ZnMnO3 (R-3) was studied in GAM, where its highest spin moment of any atom equals 3.176 μ_B. Within DD-RSH-CAM, RuLiF$_6$ (P312) is found to have a highest spin moment of any atom of 2.108 μ_B. Within DFT-r2SCAN, SnIrBaO$_6$ (P312) (remark: not the ground state) is found to have a highest spin moment of any atom of 1.321 μ_B. Within WC, AlFeBiLaO$_6$ (R3) (remark: not the ground state) is found to have a highest spin moment of any atom of 3.775 μ_B. Within HISS, FeBa$_2$O$_3$ (Immm) is found to have a highest spin moment of any atom of 3.560 μ_B. MnCuAgSiTe$_4$ (I$\bar{4}$) was studied in HSEsol, where its highest spin moment of any atom equals 4.615 μ_B. Within vdW-DF2, Fe$_2$CuIO$_6$ (R3) is found to have a highest spin moment of any atom of 3.623 μ_B. LaMnSbO6 (P312) was studied in B1WC, where its highest spin moment of any atom equals 2.843 μ_B. NaLi2MoF6 (R-3) (+1.5% uniaxial strain along [0001]) was studied in DFT-r2SCAN, where its highest spin moment of any atom equals 1.996 μ_B, its elastic strain energy equals 0.694 meV/atom and its σ (uniaxial, tension positive) equals 1.247 GPa. Within HSE06+D3(BJ), OsNO$_2$F$_6$ (Cmmm) (at a pressure of 6 GPa) (remark: doubtful: differences from other cells or methods may come from unequal k-meshes, smearings or other settings) is found to have a highest spin moment of any atom of 1.690 μ_B. ZnMnSr$_2$O$_2$Se$_2$ (Cm) was studied in DFT-PBEsol, where its highest spin moment of any atom equals 3.578 μ_B. Within PBEsol+U, InCrCu$_2$O$_4$ (C2/m) (remark: not the ground state) is found to have a highest spin moment of any atom of 2.959 μ_B. Within HISS, MoSeTe (P-3m1) (on the lattice of ZrSeTe) is found to have a highest spin moment of any atom of 2.358 μ_B. Within DFT-r2SCAN, Gd$_6$TeO$_{12}$ (R$\bar{3}$) is found to have a highest spin moment of any atom of 6.901 μ_B. Within r2SCAN+rVV10, V3MoSe2Te6 (P3m1) is found to have a highest spin moment of any atom of 1.369 μ_B. Within WC, Zn5NiO6 (C2/m) (+3% shear strain between [100] and [010]) is found to have a highest spin moment of any atom of 1.536 μ_B.